DFT results

| Compound | Case | Functional | Remark | Result |
|---|---|---|---|---|
| InGaZnO4 quenched into the amorphous state at 3 K ps⁻¹ | O atom (bonded to 1 In, 1 Ga and 1 Zn; 3.19 Å from the defect) at an O vacancy with one H 2.9 Å away (charge -1; as H on metal; the missing O was bonded to 3 In; the metals nearest to the vacant site are In at 1.9 Å, In at 1.9 Å, In at 2.0 Å, Zn at 2.9 Å and Ga at 3.5 Å) | r2SCAN meta-GGA | such values missed their lab check; a learned potential made the glass; metals trap two of the electrons, and in HSE06 such forms are almost never as stable as charge +1; includes a lasting rearrangement of the glass | nuclear quadrupole coupling constant C_Q of ¹⁷O 4.59 MHz; asymmetry parameter of the nuclear quadrupole interaction 0.28 |
| amorphous oxide with a metal composition of In:Ga:Zn = 1:1:4 | O atom (bonded to 1 Ga and 2 Zn; 3.86 Å from the defect) at an O vacancy (charge 0; the missing O was bonded to 3 Zn; nearest metals Zn at 1.6 Å, Zn at 1.7 Å, Zn at 2.1 Å, Zn at 3.0 Å and Zn at 3.0 Å) | r2SCAN meta-GGA | such values missed their lab check; a learned potential made the glass | nuclear quadrupole coupling constant C_Q of ¹⁷O 5.89 MHz; asymmetry parameter of the nuclear quadrupole interaction 0.42 |
| amorphous In-Ga oxide (In:Ga = 1:2) | O atom (bonded to 1 In and 3 Ga; 2.41 Å from the defect) at interstitial H (charge +1; as a hydroxyl; nearest metals Ga at 2.4 Å, Ga at 2.5 Å, In at 2.5 Å, Ga at 2.6 Å and In at 2.8 Å) | LAK on r2SCAN geometries | such values missed their lab check; a learned potential made the glass | nuclear quadrupole coupling constant C_Q of ¹⁷O 2.55 MHz |
| amorphous In-Ga-O with In:Ga = 1:5 | O atom (bonded to 1 In and 2 Ga; 2.56 Å from the defect) at an O vacancy (charge +2; the missing O was bonded to 3 Ga; nearest metals Ga at 2.1 Å, Ga at 2.3 Å, Ga at 2.7 Å, Ga at 2.7 Å and Ga at 3.8 Å) | r2SCAN meta-GGA | such values missed their lab check; a learned potential made the glass | nuclear quadrupole coupling constant C_Q of ¹⁷O 5.60 MHz; asymmetry parameter of the nuclear quadrupole interaction 0.27 |
| amorphous In-Zn-O with In:Zn = 1:1 | O atom (bonded to 3 In and 1 Zn; 3.04 Å from the defect) at an O vacancy holding two H (charge 0; as two H on metals; the missing O was bonded to 2 In and 2 Zn; nearest metals Zn at 2.0 Å, In at 2.1 Å, Zn at 2.5 Å, In at 2.7 Å and In at 3.4 Å) | r2SCAN meta-GGA | such values missed their lab check; a learned potential made the glass; the structure isn't a minimum in HSE06 | nuclear quadrupole coupling constant C_Q of ¹⁷O -2.05 MHz; asymmetry parameter of the nuclear quadrupole interaction 0.45 |
| amorphous In-Zn-O with In:Zn = 1:3 | O atom (bonded to 2 In and 2 Zn; 3.21 Å from the defect) at interstitial H (charge -1; as a hydroxyl; nearest metals Zn at 2.4 Å, Zn at 2.4 Å, Zn at 2.7 Å, Zn at 2.8 Å and Zn at 2.9 Å) | r2SCAN meta-GGA | such values missed their lab check; a learned potential made the glass; it may ionize in a larger cell; metals trap two of the electrons, and in HSE06 such forms are almost never as stable as charge +1; includes a lasting rearrangement of the glass | nuclear quadrupole coupling constant C_Q of ¹⁷O -2.12 MHz; asymmetry parameter of the nuclear quadrupole interaction 0.22 |
| amorphous In-Ga-Zn oxide (In:Ga:Zn = 2:1:2) | O atom (bonded to 2 Ga and 2 Zn; 3.45 Å from the defect) at an O vacancy holding two H (charge +2; as one H on metal and a hydroxyl; the missing O was bonded to 2 In and 1 Zn; nearest metals In at 1.8 Å, Zn at 2.5 Å, Zn at 2.7 Å, In at 2.8 Å and Zn at 3.2 Å) | HSE06 on r2SCAN geometries | such values missed their lab check; a learned potential made the glass; the structure isn't a minimum in HSE06; includes a lasting rearrangement of the glass | nuclear quadrupole coupling constant C_Q of ¹⁷O -3.44 MHz |
| amorphous Ga-Zn-O with Ga:Zn = 1:1 | O atom (bonded to 2 Ga and 2 Zn; 3.12 Å from the defect) (the higher in coupling of 2 such) at an O vacancy holding two H (charge 0; as two H on metals; the missing O was bonded to 2 Ga and 1 Zn; nearest metals Ga at 1.8 Å, Ga at 1.9 Å, Zn at 2.4 Å, Zn at 2.6 Å and Ga at 3.4 Å) | HSE06 on r2SCAN geometries | such values missed their lab check; a learned potential made the glass; includes a lasting rearrangement of the glass | nuclear quadrupole coupling constant C_Q of ¹⁷O 3.48 MHz |
| amorphous In-Zn-O with In:Zn = 1:2 | O atom (bonded to 1 In and 3 Zn at 1.96 to 2.13 Å), melt-quench model no. 7, without defects | r2SCAN with semicore states | such values missed their lab check; a learned potential made the glass | nuclear quadrupole coupling constant C_Q of ¹⁷O 4.67 MHz |
| amorphous oxide with a metal composition of In:Ga:Zn = 3:1:1 | O atom (bonded to 1 In and 2 Ga; 2.43 Å from the defect) at an O vacancy (charge +2; the missing O was bonded to 1 In, 1 Ga and 1 Zn; nearest metals In at 2.1 Å, Ga at 2.1 Å, Zn at 2.4 Å, In at 3.2 Å and Ga at 3.3 Å) | HSE06 on r2SCAN geometries | such values missed their lab check; a learned potential made the glass | nuclear quadrupole coupling constant C_Q of ¹⁷O 5.87 MHz |
| amorphous oxide with a metal composition of In:Ga:Zn = 5:1:6 | O atom (of a hydroxyl; neighbours In at 2.26 Å (which has 6 O), In at 2.37 Å (6 O), In at 2.39 Å (5 O); H at 0.973 Å; 0.97 Å from the defect) at interstitial H (charge -1; as a hydroxyl; nearest metals Zn at 2.6 Å, In at 2.7 Å, Ga at 2.8 Å, In at 2.9 Å and In at 2.9 Å) | HSE06 on r2SCAN geometries | such values missed their lab check; a learned potential made the glass; it may ionize in a larger cell; metals trap two of the electrons, and in HSE06 such forms are almost never as stable as charge +1 | nuclear quadrupole coupling constant C_Q of ¹⁷O -5.56 MHz; asymmetry parameter of the nuclear quadrupole interaction 0.42 |
| amorphous In-Zn-O with In:Zn = 2:1 | O atom (bonded to 4 In; 2.46 Å from the defect) at interstitial H (charge +1; as a hydroxyl; nearest metals In at 2.6 Å, Zn at 2.6 Å, In at 2.7 Å, In at 2.7 Å and In at 3.0 Å) | r2SCAN meta-GGA | such values missed their lab check; a learned potential made the glass; includes a lasting rearrangement of the glass | nuclear quadrupole coupling constant C_Q of ¹⁷O -1.98 MHz; asymmetry parameter of the nuclear quadrupole interaction 0.74 |
| amorphous In-Ga oxide (In:Ga = 2:1) | O atom (bonded to 2 In and 2 Ga; 3.97 Å from the defect) at an O vacancy holding one H (charge -1; as H on metal; the missing O was bonded to 2 In and 1 Ga; nearest metals Ga at 1.9 Å, In at 2.1 Å, In at 2.3 Å, In at 3.2 Å and Ga at 3.3 Å) | r2SCAN meta-GGA | such values missed their lab check; a learned potential made the glass; metals trap two of the electrons, and in HSE06 such forms are almost never as stable as charge +1 | nuclear quadrupole coupling constant C_Q of ¹⁷O -1.94 MHz; asymmetry parameter of the nuclear quadrupole interaction 0.62 |
| amorphous oxide with a metal composition of In:Ga:Zn = 1:1:2 | O atom (bonded to 4 Zn; 3.16 Å from the defect) at interstitial H (charge -1; as a hydroxyl; nearest metals Zn at 2.4 Å, In at 2.6 Å, In at 2.7 Å, Ga at 2.9 Å and Zn at 2.9 Å) | LAK on r2SCAN geometries | such values missed their lab check; a learned potential made the glass; it may ionize in a larger cell; metals trap two of the electrons, and in HSE06 such forms are almost never as stable as charge +1; includes a lasting rearrangement of the glass | nuclear quadrupole coupling constant C_Q of ¹⁷O -2.68 MHz |
| amorphous In-Ga-O with In:Ga = 1:1 | O atom (bonded to 1 In and 2 Ga; 3.70 Å from the defect) at interstitial H (charge +1; as a hydroxyl; nearest metals Ga at 2.5 Å, In at 2.6 Å, In at 2.9 Å, Ga at 3.1 Å and Ga at 3.2 Å) | LAK on r2SCAN geometries | such values missed their lab check; a learned potential made the glass | nuclear quadrupole coupling constant C_Q of ¹⁷O -5.71 MHz |
| amorphous oxide with a metal composition of In:Ga:Zn = 4:1:1 | O atom (bonded to 3 In and 1 Zn at 2.02 to 2.39 Å), melt-quench model no. 6, without defects | r2SCAN with semicore states | such values missed their lab check; a learned potential made the glass | nuclear quadrupole coupling constant C_Q of ¹⁷O -3.27 MHz |